Calculated properties

Formula	Symmetry	Functional	Remark	Enthalpy of formation [eV per atom]
Ni5Cu4In2Sb	P3m1	vdW-DF	doubtful: it includes the strain energy of another functional's geometry	0.18
Zn2AgS4	Fd-3m	DFT-PBEsol	-	-0.12
CoCu	R-3m	PET-OMat-S (machine-learned potential)	-	0.14
ZnWN2	P63mc	DFT-HSE06	doubtful: it includes the strain energy of another functional's geometry	-0.34
Li5PTe	P4/mmm	DFT (LDA)	-	-0.81
Hf3TaSe7Te	P3m1	optB88-vdW	doubtful: it includes the strain energy of another functional's geometry	-1.20
Cr2Co3	I4/mmm	DFT-PBEsol	-	0.04
ZnHf4In5	P4/mmm	DFT-HSE06	-	-0.13
SrAg6As2	P4/mmm	TPSS	doubtful: it includes the strain energy of another functional's geometry	-0.25
MoAg	Pmma	DFT-HSE06	doubtful: it includes the strain energy of another functional's geometry	0.63
Li2GeO3	Imm2	DFT-PBEsol	-	-1.98
ScGaAl2N4	C2/m	RPA@r2SCAN	-	-1.23
NdCuIn3	I4mm	DFT-r2SCAN	-	-0.44
Ge3Se4	C2/m	DFT-PBEsol	-	-0.20
BaCu2Sn2	P4/nmm	r2SCAN+D3(BJ)	doubtful: it includes the strain energy of another functional's geometry	-0.35
SrGe2P2	R-3m	DFT (LDA)	doubtful: it includes the strain energy of another functional's geometry	-0.46
Ti3Sn	Pm-3m	MACE-MPA-0 (machine-learned potential)	-	-0.28
Ga4N3F3	Cm	DFT-PBEsol	-	-1.15
Ti4C5	I4/m	RPA@r2SCAN	-	-0.04
NbMoAuAl5	Pmm2	DFT-PBEsol	-	-0.37
Hf5Ga4	P63/mcm	DFT-HSE06	-	-0.49
BaZnSb2	I4/mmm	DFT-r2SCAN	-	-0.74
BiO2	I41/amd	rSCAN	doubtful: it includes the strain energy of another functional's geometry	-1.06
AuGaSe2	P-4m2	DFT-PBEsol	-	-0.26
ZrGa2F8	C2/m	DFT-PBEsol	-	-2.95
Sc4Ir2Zn	R-3m	DFT-r2SCAN	-	-0.83
Ag9Li	Pmmm	PET-MAD-S 1.6 (machine-learned potential)	-	-0.04
Al2MoC2	P-6m2	DFT-r2SCAN	-	0.10
Ru2CuAl6	Immm	DFT-HSE06	-	-0.34
HfTi3C2N2	R-3m	DFT-r2SCAN	-	-1.49
ZnGeIn2O5	P3m1	DFT (LDA)	-	-1.45
GeSi8C	R3m	DFT-PBEsol	-	0.20